DFT results

When the 14 O atoms (those within 4 Å of the defect) at an O vacancy holding one H (charge -1; as H on metal; the missing O was bonded to 2 In, 1 Ga and 1 Zn; nearest metals Ga at 1.9 Å, Zn at 2.1 Å, In at 2.2 Å, In at 2.4 Å and In at 3.6 Å) in amorphous phase of In-Ga-Zn-O with 3:2:1 cation stoichiometry is calculated with DFT (r2SCAN) (remark: not checked against measurements; a learned potential made the glass; it may ionize in a larger cell; metals trap two of the electrons, and in HSE06 such forms are almost never as stable as charge +1; without the cell's charged background, about 0.2 eV higher per unit of positive charge), the mean O 1s ΔBE (initial state, same atoms, defective minus defect-free) is -0.02 eV.